{"compound": "In2Ga3Al3N8", "space_group": "Cm", "method": "DFT-r2SCAN", "cell parameter a [Å]": 21.75, "unit-cell parameter b [Å]": 3.232, "c lattice constant [Å]": 5.648}
{"compound": "Co3Ni2Cu3", "space_group": "R3m", "system": "Co-site Mn (next to 9 Co and 3 Cu), 16.7% Mn doping", "method": "DFT-PBEsol", "cell parameter a [Å]": 2.459, "c lattice constant [Å]": 48.92, "average distance from the impurity site to the 12 nearest atoms [Å]": 2.458, "volume change per atom [%]": -0.341}
{"compound": "Pt5GaAs", "space_group": "P4/mmm", "system": "As-site Sn, 1 of 4 replaced", "method": "DFT-r2SCAN", "cell parameter a [Å]": 3.952, "c lattice constant [Å]": 7.179, "average distance from the impurity site to the 8 nearest atoms [Å]": 2.636, "volume change per atom [%]": 1.776}
{"compound": "SrSe2", "space_group": "C2/c", "system": "Bi substituting for Se, 1 in 16", "method": "DFT-r2SCAN", "cell parameter a [Å]": 9.851, "unit-cell parameter b [Å]": 4.703, "c lattice constant [Å]": 9.256, "d_avg (doped site to nearest atom) [Å]": 2.699, "volume change per atom [%]": 1.880}